Calculated properties

When a (11-20)-oriented ordered Sn0.25Si0.75 surface in P3m1 (8.0 Å film, hydrogen-capped) is calculated with PBEsol, the electron affinity is 3.24 eV.
We ran PBE on AuPt in P4/mmm and found that its density is 19.48 g/cm³, its mean distance to the nearest neighbour is 2.853 Å, its mean distance from Pt to its 12 nearest neighbours is 2.870 Å and its mean distance from Au to its 12 nearest neighbours is 2.870 Å.
When a S dopant on a C site in 211 MAX phase AlZr2C (1 in 8) is calculated with PBEsol, the lattice constant a is 3.322 Å, the lattice constant c is 14.45 Å, the mean distance from the doped site to its 6 nearest neighbours is 2.422 Å and the change in volume per atom is 1.378 %.
We ran rev-vdW-DF2 on an atomically thin sheet of ordered SnS1.5Se0.5 in C2/m (1 layer) and found that its theoretical band gap is 0.84 eV.
When a (100)-oriented Al4CuRu surface in I422 (8.9 Å film) is calculated with PBEsol, the surface energy is 1.86 J/m².
We ran r2SCAN+D3(BJ)-ATM on a (100)-oriented ScBaO2I surface in Cmcm (12.1 Å film) and found that its electron affinity is 4.17 eV.
When a (100)-oriented TaSiAs surface in P4/nmm (8.7 Å film) is calculated with rVV10 (remark: doubtful: it includes the strain energy of another functional's geometry), the surface energy is 1.98 J/m².
We ran HSEsol on Cr substituting for W in a sheet of WSSe (14.3% Cr) (remark: doubtful) and found that its theoretical widest gap near the Fermi level is 1.898 eV and its theoretical gap between filled and empty levels is 1.898 eV.